DFT results

O(2×1)/Mo(110) with threefold-hollow adsorption at θ_O = 0.5, surface Mo atom (bonded to 2 O and 10 Mo, and to O of the adsorbate; 1.1 Å below the adsorbate-free surface's top heavy atom) beside the adsorbed product of the step MoO2Cl2 → MoO2Cl* + Cl*, coverage 0.89 per nm² by PBEsol ΔSCF on r2SCAN+rVV10 geometries (remark: its lab check passed, but had no case like this; the product may have lower forms) → BE(Mo 3d5/2) relative to the Fermi edge with single-line experimental calibration 228.39 eV, Mo 3d5/2 core-level shift with respect to the substrate line 0.49 eV